Simulation summary

Ti3Si3N8 [P-6, no. 174] / PET-OMat-S (machine-learned potential) / Voigt–Reuss–Hill shear modulus 58.35 GPa / Young's modulus (Voigt–Reuss–Hill average) 158.0 GPa / elastic modulus C11 255.1 GPa / elastic modulus C12 156.9 GPa / elastic modulus C13 111.6 GPa / elastic modulus C33 353.0 GPa
AlNiPt [P3m1, no. 156] / EAM (force field) (remark: doubtful: it relaxed to a cell whose proportions differ from the given one's by over 8%) / Voigt–Reuss–Hill shear modulus 47.76 GPa / Young's modulus (Voigt–Reuss–Hill average) 129.9 GPa / elastic modulus C11 241.6 GPa / elastic modulus C12 134.5 GPa / elastic modulus C13 106.7 GPa / elastic modulus C33 219.2 GPa